Computed values

Compound; Case; Theory; Remark; Result
freestanding ZrO2 membrane with (010) faces and 5 cation layers, derived from the centrosymmetric Pbcn polymorph; indexed on a 5.0 × 5.6 × 5.2 Å cell, bare; r2SCAN+rVV10; "not checked against measurements; the Pbcn crystal isn't quite a minimum; it may have no barrier to the lower form; only metastable; the k-mesh can miss a band edge"; "ionization energy of the surface with the higher vacuum level 4.55 eV; lower of the two faces' vacuum levels minus the valence band edge energy 4.51 eV; electron affinity (EA) at the higher-vacuum-level face 1.34 eV; lower-vacuum-level-side electron affinity 1.31 eV; calculated band gap (counting any surface states) 3.20 eV"
free-standing (100) slab of monoclinic (P21/c) HfO2 with 6 cation layers; in-plane lattice relaxed, with areas as cut, bare; r2SCAN+rVV10; "not checked against measurements; the k-mesh can miss a band edge"; "ionisation energy (mean of both faces) 7.58 eV; χ (mean of both faces) 3.38 eV; calculated band gap (counting any surface states) 4.19 eV"
a free-standing (010) film of 6 cation layers cut from polar orthorhombic (Pca21) Hf0.5Zr0.5O2; polar axis c, Hf and Zr in alternate planes, at -1.5% biaxial strain, bare; one-shot HSE06 on r2SCAN+rVV10 orbitals and geometries; "not checked against measurements; the k-mesh can miss a band edge"; "ionisation energy (mean of both faces) 8.13 eV; χ (mean of both faces) 2.66 eV; calculated band gap (counting any surface states) 5.47 eV"
free-standing (110)-cut membrane of rutile-structured TiO2 (P42/mnm) comprising 4 cationic layers; 2×1 cell, with 4 HF taken up on each face per 38 Å² cell; one-shot HSE06 on r2SCAN+rVV10 orbitals and geometries; "not checked against measurements; some molecules are loosely bound and turn easily; sensitive to the arrangement of H; the k-mesh can miss a band edge"; ionisation energy (mean of both faces) 9.08 eV